{"formula": "tetragonal PbTiO3", "sg": "P4mm", "xc": "PBE", "energy relative to the Pm-3m phase [meV per atom]": -43.53}
{"formula": "hexagonal Sb (antimony)", "sg": "P6_3/mmc", "xc": "LDA", "remark": "doubtful: it includes the strain energy of another functional's geometry", "energy relative to the Pm-3m phase [meV per atom]": 234.1}
{"formula": "cubic perovskite lead zirconate", "case": "Pmmm initial structure", "xc": "LDA", "remark": "doubtful: it includes the strain energy of another functional's geometry", "energy relative to the Pm-3m phase [meV per atom]": -0.01}
{"formula": "cubic lead hafnate", "case": "Pmmm initial structure", "xc": "LDA", "energy relative to the Pm-3m phase [meV per atom]": 0.00}
{"formula": "cubic perovskite barium titanate", "case": "Pmmm initial structure", "xc": "r²SCAN", "energy relative to the Pm-3m phase [meV per atom]": 0.03}